Crystal & Symmetry & Case & measured & Functional & Remark & Result \\
\hline
NbWCN & P3m1 & Hf at the W position, 1 out of 9 & - & r2SCAN & - & electronic density of states near the Fermi level (within about 0.4 eV) 0.299 states/eV per atom \\
TiMoS4 & Cm & - & - & LDA & without LO-TO splitting & maximum zone-center phonon frequency (no LO-TO splitting) 413 cm^-1 \\
SnMoS4 & P-6m2 & P substituting for S (next to 3 Mo), 1 in 16 & - & PBE+D3(BJ) & doubtful & total spin moment per cell 0.105 μ_B; maximum local spin moment 0.017 μ_B \\
(100) TiTaSi2 surface & Immm & 3.6 Å thin film & - & PBE & - & average distance from each atom to its closest neighbor 2.552 Å; film thickness measured between the outermost atomic centers 1.940 Å; shortest interatomic distance 2.544 Å \\
ZrNb & P21/m & (001) surface, 5.7 Å film & - & PBEsol & - & calculated band gap 0.00 eV \\
Ag2Tl2AsCl & Pmn2_1 & - & - & PBE & - & enthalpy of formation -0.22 eV per atom \\
Sr4Hf3NbO12 & P-1 & - & - & PBEsol & - & cell volume per atom 13.3 Å3/atom \\
(11-20) MgCd2O3 surface & P3m1 & 7.0 Å thin film & - & PBE & - & surface energy 0.75 J/m² \\
GaAlAs2 & Cm & - & - & PBE & - & enthalpy of formation -0.41 eV per atom \\
YAl2N3 & Cmc21 & Zn substituting for Al, 12.5% Zn & - & PBEsol & doubtful: the moment doesn't fit the electron count, so bands are partly filled on this k-mesh & total spin moment per cell 0.789 μ_B; maximum local spin moment 0.136 μ_B \\
CuGaAl & F-43m & neutral Cu-on-Ga antisite, 24-atom cell, from the pure elements & - & PBE+D3 & doubtful: it includes the strain energy of another functional's geometry & formation energy 0.36 eV \\
arsenic & Cmce & sheet, 4 layers thick & As (R-3m): work function = 3.75 eV (photoelectric) & LDA & - & E_vac − E_F 4.36 eV \\